Computed values

## monoclinic Sc-Pd-Ga compound Sc$_8$PdGa$_2$ in C2/m, no. 12
r²SCAN results
mean Bader charge on scandium atoms: 1.04 e
mean Bader charge on palladium atoms: -3.00 e
mean Bader charge on gallium atoms: -2.67 e

## monoclinic Pd-Au compound PdAu in P2/m, no. 10
r²SCAN results
mean Bader charge on palladium atoms: 0.08 e
mean Bader charge on gold atoms: -0.08 e

## Sr5Fe3W2O15 in I4/m
r²SCAN+U results
mean Bader charge on strontium atoms: 1.64 e
mean Bader charge on iron atoms: 1.81 e
mean Bader charge on tungsten atoms: 3.15 e
mean Bader charge on oxygen atoms: -1.33 e

## Ho2CrS4 in Pca21
r²SCAN results
mean Bader charge on holmium atoms: 1.97 e
mean Bader charge on chromium atoms: 1.22 e
mean Bader charge on sulfur atoms: -1.29 e

## orthorhombic silver manganese palladium oxide (AgMnPdO$_4$) in Imma, no. 74
r²SCAN+U results
mean Bader charge on silver atoms: 0.76 e
mean Bader charge on manganese atoms: 1.80 e
mean Bader charge on palladium atoms: 1.43 e
mean Bader charge on oxygen atoms: -1.00 e

## orthorhombic TiAs$_2$ (titanium diarsenide) in Pnma, no. 62
r²SCAN results
mean Bader charge on titanium atoms: 1.45 e
mean Bader charge on arsenic atoms: -0.73 e

## monoclinic potassium vanadium fluoride (K$_2$VF$_6$) in C2/m, no. 12
r²SCAN+U results
mean Bader charge on potassium atoms: 0.91 e
mean Bader charge on vanadium atoms: 2.43 e
mean Bader charge on fluorine atoms: -0.71 e

## orthorhombic Hf-Ni-Al compound Hf$_2$Ni$_3$Al$_5$ in Cmc2$_1$, no. 36
r²SCAN results
mean Bader charge on hafnium atoms: 1.44 e
mean Bader charge on nickel atoms: -3.12 e
mean Bader charge on aluminum atoms: 1.30 e

## orthorhombic Zn-In-Ga compound Zn$_6$InGa$_6$ in Immm, no. 71
r²SCAN results
mean Bader charge on zinc atoms: 0.02 e
mean Bader charge on indium atoms: 0.34 e
mean Bader charge on gallium atoms: -0.08 e

## ScZrAu2 in Pm
r²SCAN results
mean Bader charge on scandium atoms: 1.68 e
mean Bader charge on zirconium atoms: 1.73 e
mean Bader charge on gold atoms: -1.71 e

## ZrNi in Pnma
r²SCAN results
mean Bader charge on zirconium atoms: 1.43 e
mean Bader charge on nickel atoms: -1.43 e

## tetragonal Ba-Au-Ga-Al compound Ba$_2$Au$_3$GaAl$_4$ in P-4m2, no. 115
r²SCAN results
mean Bader charge on barium atoms: 1.24 e
mean Bader charge on gold atoms: -2.24 e
mean Bader charge on gallium atoms: -0.84 e
mean Bader charge on aluminum atoms: 1.27 e

## monoclinic protactinium palladium silicide (Pa$_3$Pd$_2$Si$_4$) in C2/m, no. 12
r²SCAN results
mean Bader charge on protactinium atoms: 1.66 e
mean Bader charge on palladium atoms: -1.29 e
mean Bader charge on silicon atoms: -0.60 e

## monoclinic Sc-Mg-Au compound ScMgAu$_6$ in C2/m, no. 12
r²SCAN results
mean Bader charge on scandium atoms: 1.72 e
mean Bader charge on magnesium atoms: 1.65 e
mean Bader charge on gold atoms: -0.56 e

## monoclinic barium tantalum oxide (Ba$_3$TaO$_6$) in C2/m, no. 12
r²SCAN results
mean Bader charge on barium atoms: 1.58 e
mean Bader charge on tantalum atoms: 3.00 e
mean Bader charge on oxygen atoms: -1.29 e

## monoclinic SrGa$_2$O$_4$ (strontium gallate) in P2$_1$/c, no. 14
r²SCAN results
mean Bader charge on strontium atoms: 1.66 e
mean Bader charge on gallium atoms: 1.90 e
mean Bader charge on oxygen atoms: -1.37 e

## orthorhombic Pd-Ag-Au compound Pd$_6$Ag$_5$Au in Cmmm, no. 65
r²SCAN results
mean Bader charge on palladium atoms: -0.10 e
mean Bader charge on silver atoms: 0.15 e
mean Bader charge on gold atoms: -0.19 e

## hexagonal Zr-Pd-Ga compound ZrPdGa in P-6m2, no. 187
r²SCAN results
mean Bader charge on zirconium atoms: 1.54 e
mean Bader charge on palladium atoms: -1.16 e
mean Bader charge on gallium atoms: -0.38 e

## Ti2TaPd3 in Cmmm
r²SCAN results
mean Bader charge on titanium atoms: 1.26 e
mean Bader charge on tantalum atoms: 0.81 e
mean Bader charge on palladium atoms: -1.11 e

## orthorhombic zinc tantalum nitride (Zn$_2$TaN$_3$) in Cmc2$_1$, no. 36
r²SCAN results
mean Bader charge on zinc atoms: 1.14 e
mean Bader charge on tantalum atoms: 2.49 e
mean Bader charge on nitrogen atoms: -1.59 e

## tetragonal niobium vanadium oxide (Nb$_9$VO$_{25}$) in I-4, no. 82
r²SCAN results
mean Bader charge on niobium atoms: 2.91 e
mean Bader charge on vanadium atoms: 2.31 e
mean Bader charge on oxygen atoms: -1.14 e

## tetragonal CaSiP$_2$ in P4$_1$2$_1$2, no. 92
r²SCAN results
mean Bader charge on calcium atoms: 1.47 e
mean Bader charge on silicon atoms: 2.08 e
mean Bader charge on phosphorus atoms: -1.78 e

## orthorhombic lanthanum palladium sulfide (La$_7$Pd$_2$S$_2$) in Imm2, no. 44
r²SCAN results
mean Bader charge on lanthanum atoms: 0.97 e
mean Bader charge on palladium atoms: -1.87 e
mean Bader charge on sulfur atoms: -1.53 e

## orthorhombic cesium lanthanum copper selenide (CsLa$_2$CuSe$_4$) in Cmcm, no. 63
r²SCAN+rVV10 results
mean Bader charge on cesium atoms: 0.78 e
mean Bader charge on lanthanum atoms: 1.83 e
mean Bader charge on copper atoms: 0.35 e
mean Bader charge on selenium atoms: -1.20 e

## MgPd6As2 in C2/m
r²SCAN results
mean Bader charge on magnesium atoms: 1.62 e
mean Bader charge on palladium atoms: -0.28 e
mean Bader charge on arsenic atoms: 0.04 e

## orthorhombic Sc-Co-Ga compound Sc$_2$Co$_3$Ga$_5$ in Ibam, no. 72
r²SCAN results
mean Bader charge on scandium atoms: 1.58 e
mean Bader charge on cobalt atoms: -0.66 e
mean Bader charge on gallium atoms: -0.24 e

## CoNi in P4/nmm
r²SCAN results
mean Bader charge on cobalt atoms: 0.08 e
mean Bader charge on nickel atoms: -0.08 e

## La2Au4Zn3In in P-4m2
r²SCAN results
mean Bader charge on lanthanum atoms: 1.68 e
mean Bader charge on gold atoms: -1.10 e
mean Bader charge on zinc atoms: 0.24 e
mean Bader charge on indium atoms: 0.32 e

## triclinic thallium gold bromide (TlAuBr$_6$) in P-1, no. 2
r²SCAN+rVV10 results
mean Bader charge on thallium atoms: 1.10 e
mean Bader charge on gold atoms: 0.54 e
mean Bader charge on bromine atoms: -0.27 e

## orthorhombic Zr-Ag-Al compound Zr$_2$Ag$_3$Al$_2$ in Cmmm, no. 65
r²SCAN results
mean Bader charge on zirconium atoms: 1.10 e
mean Bader charge on silver atoms: -0.45 e
mean Bader charge on aluminum atoms: -0.42 e

## triclinic Sr$_3$Ge$_2$B$_6$O$_{16}$ in P-1, no. 2
r²SCAN results
mean Bader charge on strontium atoms: 1.69 e
mean Bader charge on germanium atoms: 2.50 e
mean Bader charge on boron atoms: 2.43 e
mean Bader charge on oxygen atoms: -1.54 e

## tetragonal lanthanum gallium germanide (LaGaGe$_2$) in P4/mmm, no. 123
r²SCAN results
mean Bader charge on lanthanum atoms: 1.34 e
mean Bader charge on gallium atoms: -0.19 e
mean Bader charge on germanium atoms: -0.58 e